At the r2SCAN meta-GGA level, RaSi2P2 (P42mc) shows a volume of 24.4 Å³ per atom.
At the r2SCAN meta-GGA level, intermetallic Ca$_{2}$RhAl$_{3}$ (R$\bar{3}$m) shows a volume of 19.6 Å³ per atom.